{"compound": "Al3Ir2PdZr3", "space_group": "P-62m", "system": "(10-10)-oriented surface, film thickness 12.3 Å", "method": "r2SCAN meta-GGA", "mean nearest-neighbour (NN) spacing [Å]": 2.632, "height difference between the highest and lowest nuclei in the film [Å]": 10.82, "smallest interatomic separation [Å]": 2.554}
{"compound": "AlMgNi2", "space_group": "Fm-3m", "system": "(110)-oriented surface, film thickness 8.3 Å", "method": "HSE06 hybrid DFT", "vacuum work function [eV]": 4.35}
{"compound": "CaH2O2-II", "system": "neutral hydrogen monovacancy (site 2 of 2), calculated in a cell of 40 atoms", "method": "r2SCAN meta-GGA", "computed energy gap between occupied and unoccupied states [eV]": 1.578}
{"compound": "Co2Pd2Ni3", "space_group": "R3m", "method": "GGA-PBEsol", "formation energy from the elements [eV/atom]": 0.09}